First-principles data

With GGA-PBEsol, we obtain for scheelite-type HfSiO₄ a calculated smallest direct gap of 5.104 eV.

With r²SCAN, we obtain for Ti2CN [R-3m] (+2% biaxial strain in the (0001) plane) a lattice constant a of 3.087 Å, a lattice constant c of 14.73 Å, a density of 4.990 g/cm³, a mean distance to the nearest neighbour of 2.161 Å, a shortest distance from Ti to its first shell of neighbours of 2.158 Å and a longest distance from Ti to its first shell of neighbours of 2.170 Å.

With GGA-PBEsol, we obtain for hexagonal LaBr₃ (biaxially strained by -1.2% in the (0001) plane) (remark: without LO-TO splitting) a highest zone-center phonon of 159 cm-1.

Calculations on Sr₃LaTaAl₃O₁₂ [Amm2, orthorhombic] ([100] axis strained uniaxially by +1.6%) with MACE-MPA-0 (machine-learned potential) yield an energy relative to the unstrained cell of 2.043 meV/atom and a uniaxial stress, positive in tension of 3.388 GPa.